Relaxed structures from a DFT study of Re on Ag's site at the 1/2⟨110⟩ edge dislocation in Ag (Fm-3m)

They can include metastable forms and reference structures, such as a clean host or a free molecule. Learned potentials proposed many of the starting structures, and made any amorphous part.

The defect in the dipole's cell (Ag743Re), relaxed in PBEsol with the first 496 atoms held:
744
Lattice="44.7243 0 0 0.0742 28.0606 2.4825 0 0 9.93" pbc="T T T"
Ag 2.851 1.278 0.74
Ag 17.828 1.309 0.727
Ag 5.831 1.37 0.713
Ag 8.823 1.406 0.7
Ag 11.834 1.407 0.698
Ag 14.84 1.382 0.706
Ag 26.768 0.944 0.816
Ag 29.738 0.881 0.825
Ag 32.713 0.858 0.827
Ag 35.686 0.871 0.828
Ag 38.652 0.923 0.821
Ag 41.619 1.02 0.801
Ag 23.794 1.052 0.793
Ag 44.594 1.149 0.772
Ag 20.813 1.187 0.76
Ag 2.205 8.219 0.763
Ag 18.615 8.267 0.823
Ag 4.942 8.344 0.886
Ag 15.89 8.344 0.969
Ag 7.666 8.354 1.034
Ag 10.408 8.318 1.119
Ag 13.159 8.323 1.093
Ag 7.291 3.689 1.427
Ag 10.323 3.689 1.405
Ag 13.361 3.683 1.412
Ag 16.388 3.652 1.448
Ag 22.384 3.413 1.539
Ag 1.283 3.509 1.516
Ag 19.396 3.549 1.497
Ag 4.277 3.631 1.471
Ag 28.304 3.215 1.581
Ag 31.247 3.175 1.585
Ag 34.188 3.17 1.587
Ag 37.128 3.201 1.586
Ag 25.353 3.294 1.567
Ag 40.073 3.27 1.574
Ag 43.03 3.377 1.551
Ag 42.62 10.367 1.566
Ag 0.684 10.513 1.605
Ag 3.462 10.659 1.667
Ag 6.243 10.733 1.748
Ag 17.342 10.686 1.708
Ag 42.49 17.479 1.653
Ag 0.55 17.631 1.697
Ag 3.353 17.748 1.724
Ag 6.171 17.817 1.743
Ag 14.646 17.824 1.748
Ag 17.464 17.769 1.726
Ag 9.02 10.729 1.817
Ag 11.79 10.718 1.832
Ag 14.562 10.723 1.789
Ag 8.997 17.844 1.758
Ag 11.822 17.844 1.761
Ag 8.808 5.973 2.09
Ag 11.844 5.965 2.076
Ag 14.892 5.957 2.115
Ag 17.975 5.896 2.209
Ag 5.738 5.956 2.161
Ag 41.464 5.625 2.344
Ag 44.409 5.737 2.311
Ag 21.005 5.773 2.288
Ag 2.676 5.865 2.253
Ag 38.542 5.545 2.361
Ag 43.964 12.809 2.443
Ag 7.437 27.154 2.445
Ag 10.408 27.176 2.444
Ag 13.383 27.163 2.445
Ag 2.026 12.96 2.481
Ag 4.818 13.067 2.527
Ag 40.976 19.775 2.482
Ag 40.269 26.726 2.541
Ag 25.29 26.754 2.535
Ag 43.249 26.849 2.509
Ag 22.306 26.885 2.501
Ag 1.503 26.981 2.479
Ag 19.326 27.015 2.471
Ag 4.472 27.089 2.455
Ag 16.354 27.112 2.452
Ag 7.614 13.105 2.576
Ag 10.404 13.104 2.605
Ag 13.193 13.098 2.594
Ag 15.985 13.076 2.55
Ag 43.745 19.926 2.555
Ag 1.839 20.052 2.575
Ag 4.688 20.14 2.578
Ag 18.983 20.08 2.573
Ag 7.549 20.188 2.581
Ag 10.413 20.203 2.584
Ag 13.275 20.193 2.583
Ag 16.134 20.155 2.579
Ag 31.277 26.631 2.572
Ag 34.289 26.625 2.573
Ag 37.287 26.649 2.564
Ag 28.276 26.666 2.561
Ag 1.36 1.215 3.238
Ag 4.34 1.331 3.207
Ag 19.32 1.252 3.226
Ag 7.325 1.394 3.187
Ag 10.328 1.41 3.181
Ag 13.339 1.399 3.183
Ag 16.335 1.353 3.197
Ag 39.893 7.911 3.177
Ag 42.737 8.008 3.181
Ag 0.821 8.142 3.21
Ag 28.253 0.907 3.305
Ag 31.225 0.865 3.309
Ag 34.2 0.86 3.31
Ag 37.169 0.891 3.308
Ag 25.282 0.993 3.289
Ag 40.134 0.966 3.295
Ag 22.304 1.118 3.26
Ag 43.105 1.082 3.269
Ag 19.987 8.192 3.252
Ag 3.578 8.291 3.299
Ag 42.539 15.107 3.282
Ag 0.601 15.26 3.319
Ag 17.251 8.322 3.375
Ag 6.304 8.363 3.445
Ag 3.395 15.386 3.351
Ag 17.415 15.407 3.36
Ag 6.198 15.457 3.383
Ag 9.004 15.478 3.409
Ag 11.808 15.476 3.415
Ag 14.612 15.46 3.395
Ag 0.195 22.325 3.434
Ag 3.134 22.431 3.405
Ag 20.63 22.358 3.43
Ag 6.052 22.502 3.391
Ag 8.961 22.537 3.387
Ag 11.866 22.54 3.388
Ag 14.774 22.515 3.392
Ag 17.692 22.455 3.404
Ag 14.527 8.338 3.522
Ag 41.941 22.197 3.485
Ag 9.034 8.334 3.572
Ag 11.785 8.315 3.603
Ag 5.781 3.67 3.93
Ag 8.806 3.692 3.894
Ag 11.843 3.686 3.887
Ag 14.876 3.675 3.91
Ag 23.871 3.349 4.037
Ag 41.549 3.32 4.047
Ag 44.516 3.442 4.017
Ag 20.892 3.481 4.002
Ag 2.778 3.575 3.977
Ag 17.894 3.609 3.955
Ag 41.218 10.309 4.035
Ag 26.83 3.249 4.058
Ag 29.776 3.19 4.066
Ag 32.718 3.168 4.068
Ag 35.658 3.181 4.069
Ag 38.599 3.23 4.064
Ag 44.016 10.436 4.065
Ag 2.073 10.59 4.115
Ag 18.733 10.634 4.151
Ag 4.852 10.708 4.189
Ag 15.952 10.715 4.233
Ag 43.88 17.557 4.16
Ag 1.949 17.695 4.195
Ag 4.76 17.789 4.216
Ag 7.584 17.835 4.234
Ag 10.41 17.846 4.244
Ag 13.234 17.837 4.239
Ag 16.056 17.802 4.22
Ag 22.225 24.591 4.223
Ag 43.327 24.556 4.23
Ag 1.575 24.684 4.197
Ag 19.252 24.716 4.192
Ag 4.529 24.784 4.176
Ag 7.472 24.844 4.168
Ag 16.298 24.805 4.175
Ag 10.412 24.866 4.168
Ag 13.353 24.854 4.169
Ag 7.633 10.738 4.27
Ag 10.406 10.721 4.314
Ag 13.175 10.72 4.3
Ag 37.328 24.352 4.319
Ag 40.337 24.427 4.273
Ag 16.433 5.937 4.64
Ag 7.278 5.972 4.6
Ag 10.327 5.968 4.559
Ag 13.363 5.963 4.571
Ag 19.499 5.839 4.736
Ag 4.199 5.92 4.693
Ag 37.086 5.52 4.848
Ag 40.001 5.581 4.837
Ag 22.495 5.708 4.795
Ag 42.932 5.678 4.812
Ag 1.173 5.801 4.769
Ag 42.57 12.736 4.909
Ag 0.633 12.886 4.944
Ag 2.988 27.04 4.948
Ag 5.954 27.127 4.931
Ag 14.869 27.143 4.93
Ag 17.839 27.069 4.942
Ag 8.922 27.17 4.926
Ag 11.896 27.174 4.927
Ag 3.421 13.022 4.986
Ag 17.383 13.045 5.007
Ag 6.216 13.094 5.035
Ag 42.354 19.851 5.01
Ag 26.782 26.703 5.033
Ag 38.779 26.68 5.037
Ag 23.798 26.817 5.001
Ag 41.759 26.784 5.008
Ag 44.739 26.916 4.976
Ag 20.815 26.952 4.968
Ag 9.01 13.107 5.078
Ag 11.798 13.101 5.087
Ag 14.588 13.092 5.058
Ag 0.425 19.994 5.052
Ag 3.261 20.101 5.06
Ag 17.561 20.123 5.059
Ag 6.118 20.168 5.062
Ag 8.981 20.199 5.065
Ag 11.844 20.201 5.067
Ag 14.705 20.178 5.064
Ag 29.774 26.643 5.051
Ag 32.783 26.625 5.056
Ag 35.791 26.632 5.053
Ag 44.594 1.149 5.736
Ag 20.813 1.187 5.725
Ag 2.851 1.278 5.705
Ag 17.828 1.309 5.692
Ag 5.831 1.37 5.678
Ag 8.823 1.406 5.665
Ag 11.834 1.407 5.663
Ag 14.84 1.382 5.671
Ag 41.318 7.954 5.66
Ag 44.147 8.07 5.673
Ag 2.206 8.219 5.728
Ag 26.768 0.944 5.781
Ag 29.738 0.881 5.79
Ag 32.713 0.858 5.792
Ag 35.686 0.87 5.793
Ag 38.651 0.923 5.786
Ag 41.619 1.02 5.766
Ag 23.794 1.052 5.758
Ag 18.615 8.267 5.788
Ag 43.932 15.184 5.784
Ag 1.997 15.329 5.818
Ag 4.796 15.429 5.849
Ag 4.942 8.344 5.851
Ag 15.89 8.344 5.934
Ag 16.013 15.44 5.86
Ag 7.601 15.472 5.88
Ag 10.407 15.479 5.898
Ag 13.21 15.471 5.89
Ag 43.437 22.262 5.939
Ag 1.668 22.382 5.9
Ag 19.157 22.411 5.897
Ag 4.594 22.471 5.879
Ag 7.507 22.523 5.871
Ag 10.414 22.542 5.87
Ag 13.32 22.531 5.872
Ag 16.231 22.489 5.879
Ag 7.666 8.354 5.999
Ag 40.428 22.137 6.005
Ag 10.408 8.318 6.084
Ag 13.159 8.323 6.058
Ag 4.277 3.631 6.436
Ag 7.291 3.689 6.392
Ag 10.324 3.689 6.37
Ag 13.361 3.683 6.378
Ag 16.388 3.652 6.413
Ag 28.304 3.215 6.546
Ag 25.353 3.294 6.532
Ag 40.073 3.27 6.54
Ag 22.384 3.413 6.504
Ag 43.03 3.377 6.516
Ag 1.283 3.509 6.481
Ag 19.396 3.549 6.462
Ag 42.62 10.367 6.531
Ag 31.247 3.175 6.55
Ag 34.188 3.17 6.552
Ag 37.128 3.201 6.55
Ag 0.684 10.512 6.57
Ag 3.462 10.659 6.632
Ag 42.49 17.479 6.618
Ag 8.942 24.859 6.65
Ag 6.243 10.733 6.713
Ag 17.343 10.687 6.673
Ag 0.55 17.631 6.662
Ag 3.353 17.748 6.689
Ag 6.171 17.817 6.708
Ag 8.997 17.844 6.723
Ag 11.822 17.844 6.725
Ag 14.646 17.824 6.713
Ag 17.464 17.769 6.691
Ag 41.834 24.489 6.733
Ag 0.092 24.622 6.695
Ag 3.054 24.738 6.667
Ag 20.736 24.657 6.689
Ag 6.001 24.819 6.653
Ag 14.825 24.834 6.654
Ag 17.773 24.765 6.664
Ag 11.883 24.864 6.651
Ag 9.02 10.73 6.781
Ag 11.79 10.718 6.797
Ag 14.563 10.723 6.754
Ag 38.835 24.379 6.779
Ag 11.843 5.965 7.041
Ag 5.738 5.956 7.126
Ag 8.807 5.973 7.055
Ag 14.893 5.957 7.08
Ag 2.676 5.865 7.218
Ag 17.974 5.896 7.174
Ag 38.542 5.546 7.326
Ag 41.464 5.625 7.309
Ag 44.409 5.737 7.276
Ag 21.005 5.773 7.252
Ag 43.964 12.809 7.408
Ag 2.026 12.96 7.446
Ag 40.976 19.775 7.447
Ag 1.503 26.981 7.444
Ag 19.326 27.015 7.436
Ag 4.472 27.089 7.42
Ag 16.354 27.112 7.416
Ag 7.437 27.154 7.41
Ag 10.408 27.176 7.409
Ag 13.383 27.163 7.411
Ag 4.818 13.067 7.492
Ag 7.614 13.105 7.541
Ag 15.985 13.076 7.515
Ag 43.745 19.926 7.52
Ag 1.839 20.052 7.54
Ag 4.688 20.14 7.543
Ag 18.983 20.08 7.538
Ag 7.549 20.188 7.546
Ag 10.413 20.203 7.549
Ag 13.275 20.193 7.548
Ag 16.134 20.155 7.544
Ag 31.277 26.631 7.537
Ag 34.289 26.625 7.538
Ag 37.287 26.649 7.529
Ag 28.276 26.666 7.526
Ag 40.269 26.726 7.506
Ag 25.29 26.754 7.5
Ag 43.249 26.849 7.474
Ag 22.306 26.885 7.466
Ag 10.404 13.104 7.57
Ag 13.192 13.098 7.559
Ag 10.327 1.41 8.146
Ag 13.339 1.398 8.148
Ag 39.893 7.911 8.141
Ag 42.737 8.008 8.146
Ag 22.304 1.118 8.225
Ag 43.105 1.082 8.234
Ag 1.36 1.215 8.203
Ag 4.34 1.331 8.172
Ag 19.32 1.252 8.191
Ag 7.325 1.394 8.152
Ag 16.335 1.353 8.162
Ag 0.821 8.142 8.175
Ag 19.987 8.192 8.217
Ag 42.539 15.107 8.247
Ag 28.253 0.907 8.27
Ag 31.225 0.865 8.274
Ag 34.2 0.86 8.275
Ag 37.169 0.891 8.273
Ag 25.282 0.993 8.254
Ag 40.134 0.966 8.26
Ag 3.578 8.291 8.264
Ag 17.251 8.322 8.34
Ag 0.601 15.26 8.284
Ag 3.395 15.386 8.316
Ag 17.414 15.407 8.325
Ag 6.198 15.457 8.348
Ag 6.304 8.363 8.41
Ag 9.004 15.478 8.374
Ag 11.808 15.476 8.38
Ag 14.612 15.46 8.36
Ag 41.941 22.198 8.45
Ag 0.196 22.325 8.399
Ag 3.134 22.43 8.37
Ag 20.63 22.358 8.395
Ag 6.052 22.502 8.356
Ag 8.961 22.537 8.352
Ag 11.866 22.54 8.353
Ag 14.774 22.515 8.357
Ag 17.692 22.455 8.369
Ag 9.034 8.333 8.537
Ag 14.527 8.338 8.487
Ag 11.785 8.315 8.568
Ag 2.778 3.575 8.942
Ag 17.894 3.609 8.92
Ag 5.782 3.67 8.895
Ag 8.805 3.692 8.86
Ag 11.843 3.686 8.852
Ag 14.877 3.675 8.874
Ag 26.83 3.249 9.023
Ag 29.776 3.19 9.031
Ag 32.718 3.168 9.033
Ag 35.658 3.181 9.034
Ag 38.599 3.23 9.029
Ag 23.871 3.349 9.002
Ag 41.55 3.319 9.012
Ag 44.516 3.442 8.982
Ag 20.893 3.481 8.967
Ag 41.218 10.309 9
Ag 44.016 10.436 9.03
Ag 2.073 10.59 9.08
Ag 18.732 10.634 9.116
Ag 43.88 17.557 9.124
Ag 4.529 24.783 9.141
Ag 7.472 24.844 9.133
Ag 16.298 24.805 9.14
Ag 10.413 24.866 9.133
Ag 13.353 24.854 9.134
Ag 4.852 10.708 9.154
Ag 7.633 10.737 9.235
Ag 15.952 10.715 9.198
Ag 1.949 17.695 9.159
Ag 4.761 17.789 9.18
Ag 7.584 17.835 9.198
Ag 10.41 17.847 9.208
Ag 13.234 17.837 9.203
Ag 16.056 17.802 9.184
Ag 40.337 24.427 9.238
Ag 22.225 24.591 9.188
Ag 43.327 24.556 9.195
Ag 1.575 24.684 9.162
Ag 19.252 24.716 9.157
Ag 10.405 10.721 9.279
Ag 13.175 10.721 9.265
Ag 37.328 24.352 9.284
Ag 10.328 5.968 9.524
Ag 13.363 5.963 9.535
Ag 16.434 5.937 9.606
Ag 7.278 5.973 9.566
Ag 1.173 5.801 9.734
Ag 19.5 5.839 9.701
Ag 4.199 5.92 9.658
Ag 37.086 5.52 9.813
Ag 40.001 5.581 9.802
Ag 22.495 5.708 9.76
Ag 42.932 5.678 9.777
Ag 42.57 12.736 9.874
Ag 0.633 12.886 9.909
Ag 44.739 26.916 9.94
Ag 2.988 27.04 9.912
Ag 20.815 26.952 9.932
Ag 5.954 27.127 9.895
Ag 14.869 27.143 9.894
Ag 17.839 27.069 9.906
Ag 8.921 27.17 9.89
Ag 11.896 27.174 9.892
Ag 3.421 13.022 9.951
Ag 17.383 13.045 9.972
Ag 6.216 13.094 10
Ag 9.01 13.106 10.043
Ag 14.588 13.092 10.023
Ag 42.354 19.851 9.974
Ag 0.425 19.994 10.016
Ag 3.261 20.101 10.024
Ag 17.561 20.123 10.023
Ag 6.118 20.168 10.026
Ag 8.981 20.199 10.029
Ag 11.844 20.201 10.031
Ag 14.705 20.178 10.028
Ag 29.774 26.643 10.015
Ag 32.783 26.625 10.02
Ag 35.791 26.632 10.017
Ag 26.782 26.703 9.997
Ag 38.779 26.68 10.001
Ag 23.798 26.817 9.965
Ag 41.759 26.784 9.972
Ag 11.798 13.101 10.052
Ag 41.318 7.954 10.625
Ag 44.147 8.07 10.638
Ag 43.932 15.184 10.748
Ag 1.997 15.329 10.782
Ag 4.796 15.429 10.813
Ag 16.014 15.439 10.824
Ag 7.601 15.472 10.844
Ag 4.595 22.471 10.843
Ag 7.507 22.523 10.835
Ag 10.414 22.542 10.834
Ag 13.32 22.531 10.836
Ag 16.231 22.489 10.843
Ag 10.406 15.479 10.862
Ag 13.21 15.471 10.854
Ag 43.437 22.262 10.903
Ag 1.668 22.382 10.864
Ag 19.158 22.411 10.861
Ag 40.428 22.137 10.969
Ag 3.054 24.739 11.631
Ag 6.002 24.819 11.617
Ag 14.825 24.834 11.618
Ag 17.773 24.765 11.628
Ag 8.943 24.859 11.614
Ag 11.883 24.864 11.615
Ag 38.835 24.379 11.743
Ag 41.834 24.489 11.697
Ag 0.092 24.622 11.659
Ag 20.736 24.657 11.653
Ag 21.371 8.113 0.733
Ag 28.519 10.235 1.526
Ag 31.338 10.206 1.51
Ag 34.165 10.187 1.509
Ag 36.992 10.205 1.525
Ag 39.813 10.262 1.541
Ag 25.702 10.288 1.551
Ag 22.902 10.406 1.587
Ag 20.121 10.562 1.634
Ag 39.71 17.344 1.583
Ag 25.84 17.369 1.587
Ag 23.059 17.514 1.652
Ag 20.271 17.664 1.696
Ag 30.03 19.684 2.212
Ag 32.771 19.705 2.152
Ag 35.519 19.69 2.206
Ag 23.972 5.65 2.331
Ag 32.77 12.549 2.342
Ag 29.96 12.606 2.328
Ag 35.567 12.559 2.349
Ag 38.245 19.673 2.345
Ag 29.819 5.514 2.361
Ag 32.725 5.495 2.365
Ag 35.632 5.502 2.367
Ag 26.906 5.565 2.352
Ag 27.148 12.605 2.389
Ag 38.372 12.588 2.379
Ag 24.356 12.708 2.422
Ag 41.174 12.672 2.411
Ag 27.308 19.683 2.351
Ag 21.568 12.853 2.458
Ag 18.779 12.996 2.5
Ag 24.576 19.806 2.482
Ag 21.805 19.959 2.551
Ag 31.365 14.94 3.13
Ag 34.156 14.928 3.149
Ag 31.306 7.843 3.168
Ag 34.171 7.831 3.169
Ag 25.595 7.932 3.178
Ag 28.448 7.873 3.171
Ag 37.033 7.855 3.174
Ag 22.769 8.043 3.196
Ag 36.949 14.932 3.19
Ag 25.796 15.012 3.238
Ag 28.598 14.953 3.165
Ag 39.747 14.985 3.237
Ag 23.005 15.145 3.288
Ag 20.214 15.297 3.324
Ag 23.609 22.229 3.481
Ag 26.654 22.114 3.564
Ag 38.895 22.091 3.57
Ag 29.735 22.065 3.654
Ag 32.777 22.066 3.679
Ag 35.817 22.059 3.654
Ag 32.769 17.313 3.926
Ag 27.109 10.25 4.02
Ag 29.928 10.218 3.993
Ag 32.751 10.189 3.99
Ag 35.576 10.195 3.999
Ag 38.403 10.229 4.015
Ag 27.227 17.327 4.034
Ag 30.001 17.316 3.971
Ag 35.542 17.299 3.95
Ag 38.321 17.309 4.023
Ag 24.302 10.343 4.05
Ag 21.511 10.483 4.09
Ag 24.446 17.437 4.104
Ag 41.102 17.404 4.103
Ag 21.665 17.594 4.159
Ag 18.869 17.722 4.194
Ag 31.259 24.347 4.345
Ag 34.299 24.343 4.348
Ag 28.231 24.367 4.314
Ag 25.218 24.456 4.268
Ag 34.15 19.708 4.646
Ag 31.399 19.714 4.654
Ag 28.364 5.533 4.84
Ag 31.273 5.499 4.845
Ag 34.178 5.493 4.85
Ag 25.442 5.601 4.828
Ag 28.557 12.59 4.84
Ag 31.359 12.567 4.814
Ag 34.162 12.556 4.825
Ag 36.969 12.568 4.846
Ag 28.665 19.687 4.763
Ag 36.886 19.673 4.753
Ag 39.774 12.623 4.878
Ag 25.756 12.652 4.888
Ag 22.961 12.776 4.923
Ag 25.942 19.737 4.904
Ag 39.609 19.71 4.901
Ag 20.175 12.93 4.961
Ag 23.196 19.885 5.009
Ag 20.399 20.025 5.047
Ag 29.877 7.85 5.65
Ag 32.761 14.931 5.632
Ag 35.55 14.927 5.649
Ag 32.738 7.834 5.65
Ag 35.6 7.842 5.654
Ag 27.021 7.897 5.657
Ag 38.464 7.877 5.658
Ag 24.179 7.984 5.667
Ag 21.371 8.113 5.698
Ag 29.979 14.938 5.651
Ag 27.192 14.971 5.699
Ag 38.349 14.95 5.695
Ag 41.144 15.038 5.743
Ag 24.399 15.072 5.748
Ag 21.609 15.223 5.788
Ag 18.816 15.359 5.825
Ag 22.112 22.297 5.933
Ag 25.125 22.165 6.002
Ag 28.197 22.086 6.097
Ag 37.352 22.067 6.102
Ag 31.256 22.067 6.157
Ag 34.289 22.06 6.157
Ag 31.387 17.306 6.426
Ag 34.156 17.307 6.411
Ag 28.517 10.224 6.488
Ag 31.339 10.196 6.472
Ag 34.163 10.189 6.478
Ag 36.99 10.207 6.488
Ag 25.703 10.29 6.52
Ag 39.812 10.262 6.508
Ag 22.904 10.407 6.55
Ag 28.614 17.306 6.484
Ag 36.931 17.296 6.465
Ag 39.713 17.345 6.548
Ag 20.122 10.562 6.601
Ag 25.834 17.373 6.551
Ag 23.055 17.515 6.617
Ag 20.268 17.664 6.661
Ag 23.72 24.52 6.726
Ag 32.778 24.346 6.833
Ag 35.814 24.34 6.819
Ag 26.722 24.404 6.774
Ag 29.743 24.351 6.819
Ag 32.775 19.717 7.119
Ag 30.03 19.684 7.184
Ag 35.52 19.689 7.172
Ag 29.819 5.513 7.327
Ag 32.724 5.494 7.33
Ag 35.632 5.503 7.331
Ag 26.906 5.564 7.318
Ag 23.973 5.651 7.296
Ag 27.158 12.613 7.349
Ag 29.958 12.563 7.302
Ag 32.757 12.559 7.301
Ag 35.564 12.559 7.315
Ag 38.371 12.588 7.345
Ag 27.304 19.699 7.317
Ag 38.248 19.675 7.31
Ag 24.358 12.707 7.386
Ag 41.173 12.673 7.376
Ag 21.568 12.853 7.425
Ag 24.574 19.804 7.449
Ag 18.78 12.996 7.465
Ag 21.803 19.96 7.517
Ag 31.306 7.843 8.133
Ag 34.17 7.832 8.136
Ag 25.596 7.933 8.145
Ag 28.448 7.873 8.136
Ag 37.033 7.856 8.139
Ag 31.36 14.928 8.145
Ag 34.155 14.929 8.122
Ag 22.769 8.044 8.16
Ag 28.592 14.943 8.181
Ag 36.949 14.932 8.151
Ag 25.793 15.014 8.21
Ag 39.747 14.985 8.203
Ag 23.003 15.145 8.251
Ag 20.214 15.297 8.29
Ag 23.61 22.23 8.444
Ag 26.652 22.12 8.533
Ag 38.896 22.092 8.535
Ag 29.733 22.062 8.618
Ag 32.775 22.067 8.646
Ag 35.815 22.059 8.62
Ag 30 17.271 8.948
Ag 32.778 17.321 8.885
Ag 35.543 17.299 8.915
Ag 29.928 10.216 8.965
Ag 32.747 10.199 8.958
Ag 35.576 10.195 8.964
Ag 38.401 10.23 8.98
Ag 24.303 10.343 9.015
Ag 27.114 10.259 8.988
Ag 27.215 17.338 8.991
Ag 38.322 17.309 8.989
Ag 21.512 10.484 9.055
Ag 24.442 17.438 9.073
Ag 41.103 17.404 9.068
Ag 21.663 17.594 9.124
Ag 18.868 17.723 9.16
Ag 25.217 24.458 9.234
Ag 31.258 24.345 9.312
Ag 34.298 24.342 9.314
Ag 28.232 24.366 9.282
Ag 31.398 19.702 9.617
Ag 34.151 19.711 9.615
Ag 28.667 19.673 9.724
Ag 36.887 19.673 9.716
Ag 28.364 5.535 9.806
Ag 31.272 5.501 9.811
Ag 34.177 5.494 9.815
Ag 25.443 5.602 9.793
Ag 28.569 12.616 9.818
Ag 31.349 12.593 9.793
Ag 34.157 12.557 9.788
Ag 36.965 12.569 9.811
Ag 39.772 12.623 9.843
Ag 25.761 12.653 9.851
Ag 22.965 12.777 9.888
Ag 20.176 12.93 9.926
Ag 25.942 19.742 9.873
Ag 39.61 19.71 9.867
Ag 23.194 19.887 9.972
Ag 20.398 20.025 10.014
Ag 32.736 7.838 10.615
Ag 35.602 7.839 10.619
Ag 27.021 7.901 10.621
Ag 29.877 7.856 10.616
Ag 38.465 7.877 10.623
Ag 24.178 7.982 10.632
Re 29.98 14.937 10.617
Ag 32.748 14.93 10.596
Ag 35.554 14.926 10.613
Ag 38.352 14.95 10.661
Ag 27.206 14.97 10.661
Ag 41.147 15.039 10.708
Ag 24.397 15.072 10.713
Ag 21.606 15.224 10.754
Ag 18.813 15.36 10.789
Ag 22.111 22.297 10.898
Ag 25.118 22.17 10.966
Ag 28.2 22.074 11.063
Ag 31.256 22.059 11.121
Ag 34.293 22.064 11.124
Ag 37.354 22.066 11.065
Ag 28.625 17.279 11.434
Ag 31.377 17.279 11.38
Ag 34.151 17.305 11.376
Ag 36.927 17.294 11.43
Ag 26.725 24.399 11.738
Ag 23.718 24.523 11.692
Ag 29.743 24.349 11.783
Ag 32.775 24.342 11.797
Ag 35.817 24.343 11.784
